{"formula": "Ag3FBr2", "sg": "P-3m1", "xc": "SevenNet-0 (machine-learned potential)", "volume per atom [Å^3/atom]": 21.4}